outward migration of atomic fluorine at the aluminum-terminated (100) surface of NiAl (F coverage 10.6 nm⁻² (7 per cell), least strongly bound atom, lowest-energy site at depth 2.15–4.3 Å → lowest-energy subsurface site at depth ≤ 2.15 Å, others stay on the surface) was studied in BEEF-vdW on rescaled rev-vdW-DF2 geometries (remark: not checked against measurements; run without spin, though it may be magnetic; not the effective barrier, as the route passes a lower minimum that would trap the atom), where its energy of the saddle point relative to the starting site, without zero-point energy equals 0.35 eV.
The etch step (*O)2Si(OH)2 + H2O(g) + H2O(g) → (*O)Si(OH)3 + *OH + H2O(g) (H2O breaking the Si-O back bond, with a second H2O as the proton's relay; once the site has reacted with 1 H2O) on α-quartz SiO2(10-10) with 7.6 vicinal silanols per nm² (in-plane cell area of 1.31 nm²) was studied in HSE06-D3(BJ)//r2SCAN+rVV10 with a ωB97M-V cluster correction (remark: r2SCAN+rVV10 missed its lab check on barriers; a higher saddle may lie on the way), where its forward barrier from the adsorbed state equals 1.85 eV, its ΔE‡ measured from the separated reactants equals 0.56 eV and its reverse activation energy relative to the adsorbed products equals 0.71 eV.